formula  symmetry  system  method  remark  result
trigonal GaInN2  P3m1  pressurized to 0.5 GPa  DFT (PBE)  without LO-TO splitting  highest-frequency Γ mode without LO–TO splitting 622 cm^-1
monoclinic Ni2PtPd  C2/m  -3% equibiaxial strain in (001)  DFT (PBEsol)  -  DOS within ~0.2 eV of EF 1.465 states/eV per atom; average electron speed at the Fermi level 2.642 10⁵ m/s; spin polarisation near the Fermi level -62.69 %; maximum atom-resolved spin moment 0.756 Bohr magnetons; energy relative to the unstrained structure 26.28 meV atom⁻¹; direction-averaged in-plane stress σip (positive for tension) -11.26 GPa
orthorhombic AuHO  Aem2  -1.6% equibiaxial strain in (100)  optB86b-vdW  doubtful: the gap is so narrow that the bands may be inverted  electron effective mass m* 0.67 m_0
CrO3  Ama2  +0.8% biaxial strain in the (010) plane  PBE+D3(BJ)  -  distance from Cr to its farthest first-shell neighbor 1.758 angstrom; strain perpendicular to the (010) plane -0.831 %